Calculated properties

HSE06+D3(BJ) predicts that AlIn2GaTe2SeS [Cm] has an electron effective mass of 0.32 m_e.

DFT-r2SCAN predicts that MgCaTe2 [P4/mmm] has an electron effective mass of 0.22 m_e.